DFT results

[r²SCAN] Al2AgCo (P4/mmm), biaxial ε∥ = -2.4%, (001) plane: density of states within about 0.2 eV of the Fermi level = 0.261 states/eV per atom, mean Fermi velocity = 8.221 10⁵ m/s, spin polarisation near the Fermi level = 28.22 %, largest spin moment on one atom = 0.626 μB